Simulation summary

* RbInPo2 [I4/mcm]: r²SCAN+rVV10 nearest neighbours (In–Po) 2.92 Å, nearest neighbours (Rb–Rb) 3.76 Å